Calculated properties

| crystal | space group | method | result |
|---|---|---|---|
| orthorhombic BaLaCu₁₀ | Pmmm | r²SCAN | mean atoms-in-molecules (AIM) basin volume for Ba 23.6 Å3; mean atoms-in-molecules (AIM) basin volume for La 20.9 Å3; mean atoms-in-molecules (AIM) basin volume for Cu 14.9 Å3 |
| triclinic C₁₄H₁₁Br₂N₃O₂ | P1̄ | r2SCAN+rVV10 | conduction-band effective mass 33.00 m₀ |
| monoclinic C₇H₅AgN₄ | P2₁/c | r2SCAN+rVV10 | calculated VBM–CBM gap 3.4 eV |
| tetragonal LuAg₂ | I4/mmm | r²SCAN | cell volume per atom 20 Å³ per atom |